First-principles data

Formula & Space group & Theory & Result \\
\hline
Cu6TaVSe8 & P-4m2 & r²SCAN & highest polar longitudinal optical phonon frequency 354 cm⁻¹ \\
BaVO$_{2}$(PO$_{4}$) & P2$_{1}$/c & r²SCAN & average phonon frequency of the Ba atoms 94 cm⁻¹; average phonon frequency of the V atoms 367 cm⁻¹; average phonon frequency of the P atoms 624 cm⁻¹; average phonon frequency of the O atoms 484 cm⁻¹ \\